Computed values

Compound	System	Functional	Remark	Quadrupole coupling C_Q of ¹¹⁵In [MHz]
InGaZnO4 in a low-density amorphous state at 4.75 g/cm³	In atom (bonded to 4 O at 2.02 to 2.12 Å), quenched structure 3, no defects	LAK on r²SCAN geometries	such values missed their lab check, which had only other elements; a learned potential made the glass; the sign means little, as η is near 1	265